| crystal | space group | case | method | remark | result |
|---|---|---|---|---|---|
| Mo4Nb | C2/m, No. 12 | - | optB88-vdW | - | electronic density of states near the Fermi level (within about 0.2 eV) 0.542 states/eV per atom |
| NbSSe5Sn2 | P3m1, No. 156 | at a pressure of 6 GPa | r2SCAN+D3(BJ) | - | electronic density of states near the Fermi level (within about 0.2 eV) 0.239 states/eV per atom |
| Ga3La2Zn5 | P-4m2, No. 115 | - | r²SCAN | doubtful | electronic density of states near the Fermi level (within about 0.2 eV) 0.326 states/eV per atom |
| Ti2AlN | P63/mmc | +0.75% biaxial strain in the (11-20) plane | BLYP | - | electronic density of states near the Fermi level (within about 0.2 eV) 0.480 states/eV per atom |
| CuIn5 | P4/mmm, No. 123 | - | HSE06 | doubtful | electronic density of states near the Fermi level (within about 0.2 eV) 0.395 states/eV per atom |
| Co2FeNi2 | R3m, No. 160 | +1.5% biaxial (0001) strain at constant perpendicular cell length | PBEsol | - | electronic density of states near the Fermi level (within about 0.2 eV) 1.197 states/eV per atom; spin polarization near the Fermi level -69.83 %; maximum atom-resolved spin moment 2.490 μ_B; strain energy E_s 6.986 meV/atom; mean in-plane stress σ_∥ (positive = tensile) 7.086 GPa |
| PdNiGe2 | P21/m | at 6 GPa | HSE06 | - | electronic density of states near the Fermi level (within about 0.2 eV) 0.255 states/eV per atom |
| Sc4IrNi2Zn | R-3m | -1.5% uniaxial strain along [1-100] | BEEF-vdW | - | electronic density of states near the Fermi level (within about 0.2 eV) 0.644 states/eV per atom |
| S4SeTeTi3 | P3m1, No. 156 | - | LAK | - | electronic density of states near the Fermi level (within about 0.2 eV) 0.327 states/eV per atom |
| NbSe3Te3Ti2 | P3m1, No. 156 | - | HSE06 | - | electronic density of states near the Fermi level (within about 0.2 eV) 0.358 states/eV per atom |
| GeNS3 | R-3 | - | rev-vdW-DF2 | doubtful | electronic density of states near the Fermi level (within about 0.2 eV) 0.230 states/eV per atom |
| 2H-TaSe2 | P63/mmc | -3% uniaxial strain along [11-20], other dimensions held | HSE06+D3(BJ) | - | electronic density of states near the Fermi level (within about 0.2 eV) 0.631 states/eV per atom |
| O2SSbZr4 | P-6m2, No. 187 | - | vdW-DF | - | electronic density of states near the Fermi level (within about 0.2 eV) 0.568 states/eV per atom |
| Ni4AgSn2Sb | I4/mmm | on the lattice of Ni4InSn2Sb | SOGGA11 | - | electronic density of states near the Fermi level (within about 0.2 eV) 0.785 states/eV per atom |
| InNiY | P-62m, No. 189 | biaxially strained by +2% in the (10-10) plane | PBEsol | - | electronic density of states near the Fermi level (within about 0.2 eV) 0.808 states/eV per atom; mean in-plane stress σ_∥ (positive = tensile) 2.538 GPa |
| Cu4NiPt2Rh | I4/mmm, No. 139 | biaxially strained by -1.5% in the (001) plane | PBEsol | - | electronic density of states near the Fermi level (within about 0.2 eV) 1.349 states/eV per atom; strain energy E_s 3.404 meV/atom; mean in-plane stress σ_∥ (positive = tensile) -2.833 GPa |